First-principles data

amorphous 3:1:2 indium-gallium-zinc oxide, O atom (bonded to 3 In and 1 Ga; 3.83 Å from the defect) at an O vacancy holding two H (charge 0; as two H on metals; the missing O was bonded to 1 In and 2 Zn; nearest metals Zn at 2.0 Å, In at 2.0 Å, Zn at 2.3 Å, In at 3.2 Å and Ga at 3.5 Å) | LAK on r2SCAN geometries (remark: such values missed their lab check; a learned potential made the glass; the sign means little, as η is near 1) | ¹⁷O quadrupole coupling constant (C_Q) -2.61 MHz
amorphous Ga-Zn oxide (Ga:Zn = 2:1), O atom (bonded to 4 Zn; to 3 Zn without the defect; 3.58 Å from the defect) at interstitial H (charge +1; as a hydroxyl; nearest metals Ga at 2.4 Å, Zn at 2.5 Å, Zn at 2.6 Å, Ga at 2.7 Å and Ga at 3.0 Å) | LAK on r2SCAN geometries (remark: such values missed their lab check; a learned potential made the glass; includes a lasting rearrangement of the glass) | ¹⁷O quadrupole coupling constant (C_Q) 2.26 MHz
amorphous 2:3:1 indium-gallium-zinc oxide, O atom (bonded to 2 In, 1 Ga and 1 Zn; 2.97 Å from the defect) at an O vacancy (charge +2; the missing O was bonded to 1 In and 2 Ga; nearest metals Ga at 2.2 Å, In at 2.2 Å, Ga at 2.8 Å, Zn at 3.0 Å and In at 3.1 Å) | DFT (r2SCAN) (remark: such values missed their lab check; a learned potential made the glass) | ¹⁷O quadrupole coupling constant (C_Q) -3.31 MHz | quadrupolar asymmetry 0.54
a-Ga-Zn-O (cation ratio Ga:Zn = 1:2), O atom (bonded to 2 Ga and 2 Zn at 1.84 to 2.30 Å), quenched structure 6, no defects | DFT (r2SCAN) (remark: such values missed their lab check; a learned potential made the glass) | ¹⁷O quadrupole coupling constant (C_Q) 2.96 MHz | quadrupolar asymmetry 0.80
amorphous 3:2:1 indium-gallium-zinc oxide, O atom (bonded to 2 In, 1 Ga and 1 Zn; 3.26 Å from the defect) at an O vacancy (charge +2; the missing O was bonded to 1 In, 1 Ga and 1 Zn; nearest metals In at 2.2 Å, Ga at 2.5 Å, Zn at 2.7 Å, Zn at 2.7 Å and In at 3.5 Å) | HSE06 on r2SCAN geometries (remark: such values missed their lab check; a learned potential made the glass) | ¹⁷O quadrupole coupling constant (C_Q) -2.37 MHz
amorphous In-Ga oxide (In:Ga = 1:5), O atom (of a hydroxyl; neighbours Ga at 1.87 Å (which has 4 O), Ga at 1.99 Å (5 O); H at 0.969 Å; 0.97 Å from the defect) at interstitial H (charge +1; as a hydroxyl; nearest metals Ga at 2.4 Å, Ga at 2.5 Å, Ga at 2.6 Å, Ga at 3.0 Å and Ga at 3.4 Å) | DFT (r2SCAN) (remark: such values missed their lab check; a learned potential made the glass; the sign means little, as η is near 1) | ¹⁷O quadrupole coupling constant (C_Q) 6.84 MHz | quadrupolar asymmetry 0.96
a-In-Ga-O (cation ratio In:Ga = 2:1), O atom (bonded to 3 In and 1 Ga; 3.14 Å from the defect) at two interstitial H from a split H2 (charge 0; as one H on metal and a hydroxyl; the metals nearest to either H are In at 1.8 Å, Ga at 2.6 Å, In at 2.7 Å, In at 2.7 Å and In at 2.8 Å) | DFT (r2SCAN) (remark: such values missed their lab check; a learned potential made the glass) | ¹⁷O quadrupole coupling constant (C_Q) -2.06 MHz | quadrupolar asymmetry 0.81
amorphous 2:1:2 indium-gallium-zinc oxide, O atom (bonded to 2 In and 1 Zn; 3.92 Å from the defect) at interstitial H (charge +1; as a hydroxyl; nearest metals Zn at 2.4 Å, Zn at 2.4 Å, In at 2.5 Å, In at 2.6 Å and Ga at 2.7 Å) | DFT (r2SCAN) (remark: such values missed their lab check; a learned potential made the glass) | ¹⁷O quadrupole coupling constant (C_Q) 4.74 MHz | quadrupolar asymmetry 0.26
a-In-Zn-O (cation ratio In:Zn = 1:3), O atom (bonded to 1 In and 3 Zn; 2.77 Å from the defect) at interstitial H (charge -1; as a hydroxyl; nearest metals Zn at 2.3 Å, Zn at 2.4 Å, Zn at 2.4 Å, In at 2.7 Å and Zn at 2.8 Å) | HSE06 on r2SCAN geometries (remark: such values missed their lab check; a learned potential made the glass; it may ionize in a larger cell; metals trap two of the electrons, and in HSE06 such forms are almost never as stable as charge +1; includes a lasting rearrangement of the glass) | ¹⁷O quadrupole coupling constant (C_Q) 3.12 MHz
a-In-Zn-O (cation ratio In:Zn = 1:1), O atom (bonded to 3 In and 1 Zn; 3.94 Å from the defect) at interstitial H (charge -1; as a hydroxyl; nearest metals In at 2.5 Å, In at 2.5 Å, In at 2.7 Å, Zn at 2.8 Å and In at 2.9 Å) | HSE06 on r2SCAN geometries (remark: such values missed their lab check; a learned potential made the glass; it may ionize in a larger cell; metals trap two of the electrons, and in HSE06 such forms are almost never as stable as charge +1) | ¹⁷O quadrupole coupling constant (C_Q) -2.32 MHz
amorphous 10:1:1 indium-gallium-zinc oxide, O atom (neighbours Ga at 1.81 Å (which has 4 O), Zn at 1.88 Å (4 O), In at 2.15 Å (5 O); 3.6 Å from the defect) at an O vacancy (charge 0; the missing O was bonded to 2 In and 1 Ga; nearest metals In at 1.7 Å, Ga at 1.8 Å, In at 2.6 Å, Zn at 3.7 Å and Ga at 3.8 Å) | LAK on r2SCAN geometries (remark: such values missed their lab check; a learned potential made the glass) | ¹⁷O quadrupole coupling constant (C_Q) 4.41 MHz | quadrupolar asymmetry 0.35
a-In-Ga-O (cation ratio In:Ga = 1:2), O atom (bonded to 3 Ga; 3.61 Å from the defect) at interstitial H (charge -1; as a hydroxyl; nearest metals Ga at 2.3 Å, Ga at 2.5 Å, Ga at 2.5 Å, Ga at 2.6 Å and In at 3.0 Å) | HSE06 on r2SCAN geometries (remark: such values missed their lab check; a learned potential made the glass; metals trap two of the electrons, and in HSE06 such forms are almost never as stable as charge +1; includes a lasting rearrangement of the glass) | ¹⁷O quadrupole coupling constant (C_Q) 4.73 MHz
amorphous form of Ga2O3, O atom (bonded to 3 Ga; 3.00 Å from the defect) at interstitial H (charge +1; as a hydroxyl; nearest metals Ga at 2.4 Å, Ga at 2.4 Å, Ga at 2.8 Å, Ga at 3.0 Å and Ga at 3.3 Å) | HSE06 on r2SCAN geometries (remark: such values missed their lab check; a learned potential made the glass) | ¹⁷O quadrupole coupling constant (C_Q) 6.44 MHz
a-In-Zn-O (cation ratio In:Zn = 1:2), O atom (bonded to 2 In and 2 Zn; 3.37 Å from the defect) at interstitial H (charge +1; as a hydroxyl; nearest metals Zn at 2.3 Å, In at 2.7 Å, Zn at 2.8 Å, In at 2.9 Å and Zn at 3.0 Å) | DFT (r2SCAN) (remark: such values missed their lab check; a learned potential made the glass; includes a lasting rearrangement of the glass) | ¹⁷O quadrupole coupling constant (C_Q) 1.69 MHz | quadrupolar asymmetry 0.35
amorphous 1:3:2 indium-gallium-zinc oxide, O atom (bonded to 1 In and 2 Ga; 3.61 Å from the defect) at interstitial H (charge +1; as a hydroxyl; nearest metals Ga at 2.3 Å, Zn at 2.4 Å, Zn at 2.5 Å, Zn at 2.7 Å and Ga at 2.9 Å) | DFT (r2SCAN) (remark: such values missed their lab check; a learned potential made the glass; includes a lasting rearrangement of the glass) | ¹⁷O quadrupole coupling constant (C_Q) 4.99 MHz | quadrupolar asymmetry 0.53
a-In-Ga-O (cation ratio In:Ga = 3:1), O atom (bonded to 3 In at 2.07 to 2.14 Å), quenched structure 8, no defects | DFT (r2SCAN) (remark: such values missed their lab check; a learned potential made the glass) | ¹⁷O quadrupole coupling constant (C_Q) 4.04 MHz | quadrupolar asymmetry 0.37